Simulation summary

CN(ads) on Ir(111), 1.03 nm² of surface per periodic cell | RPBE//rev-vdW-DF2 | average formation energy ΔE$_{form}$ per adsorbed species at 9.7 adsorbates/nm², with gaseous CH$_{4}$, NH$_{3}$ and H$_{2}$ as references 3.48 eV | average formation energy ΔE$_{form}$ per adsorbed species at 10.7 adsorbates/nm², with gaseous CH$_{4}$, NH$_{3}$ and H$_{2}$ as references 3.55 eV | average formation energy ΔE$_{form}$ per adsorbed species at 11.6 adsorbates/nm², with gaseous CH$_{4}$, NH$_{3}$ and H$_{2}$ as references 3.65 eV | average formation energy ΔE$_{form}$ per adsorbed species at 15.5 adsorbates/nm², with gaseous CH$_{4}$, NH$_{3}$ and H$_{2}$ as references 4.12 eV
adsorbed NH layer on Sc/Si-terminated ScSi(010) (lattice constants c < a < b), 1.16 nm² of surface per periodic cell | RPBE//rev-vdW-DF2 (remark: not checked against measurements; the surface itself rearranges; lies above a mixture of thinner and denser layers in rev-vdW-DF2) | average formation energy per adsorbate at a coverage of 5.2 nm⁻², relative to gas-phase NH$_{3}$ and H$_{2}$ -0.13 eV
CH$_{2}$CHCH$_{2}$(ads) on Co(0001), 0.85 nm² of surface per periodic cell | r2SCAN+rVV10//rev-vdW-DF2 (remark: not checked against measurements; its magnetic state may differ from rev-vdW-DF2's) | average formation energy per adsorbate at a coverage of 2.4 nm⁻², relative to gas-phase CH$_{4}$ and H$_{2}$ 2.15 eV | average formation energy per adsorbate at a coverage of 3.5 nm⁻², relative to gas-phase CH$_{4}$ and H$_{2}$ 2.14 eV | average formation energy per adsorbate at a coverage of 4.7 nm⁻², relative to gas-phase CH$_{4}$ and H$_{2}$ 2.81 eV | average formation energy per adsorbate at a coverage of 5.9 nm⁻², relative to gas-phase CH$_{4}$ and H$_{2}$ 3.14 eV
an adlayer of atomic F on Mo(111), 1.2 nm² cell | RPBE//rev-vdW-DF2 (remark: the surface itself rearranges; at best metastable in rev-vdW-DF2; may be far too high, as forms that rebuild the surface were set aside) | mean energy of formation per adsorbate from F$_{2}$(g) at 21.6 per nm² -2.90 eV